Within DFT (r2SCAN), monoclinic Y₈Si (C2/m, monoclinic) is found to have an energy of formation of -0.18 eV per atom.

orthorhombic Mn₂MgNa₂P₂F₂(010) surface (Cmce, orthorhombic) was studied in DFT (r2SCAN), where its surface energy equals 1.18 J/m².

Within DFT-PBEsol, tetragonal Mn₂La₃N₆ (I4/mmm, tetragonal) is found to have a bulk modulus of 164 GPa.

monoclinic Mg₄SrO₅ (P2₁/m, monoclinic) was studied in DFT (r2SCAN), where its energy of formation equals -2.89 eV per atom.